Compound	Case	Functional	Remark	Electric quadrupole coupling constant C_Q of the O-17 nucleus [MHz]	η (EFG)
a-InGaZnO4	O atom (bonded to 2 In and 1 Ga; 2.26 Å from the defect) at interstitial H (charge +1; as a hydroxyl; nearest metals Ga at 2.5 Å, In at 2.7 Å, In at 2.8 Å, Ga at 3.1 Å and In at 3.1 Å)	r2SCAN meta-GGA	such values missed their lab check; a learned potential made the glass	4.69	0.30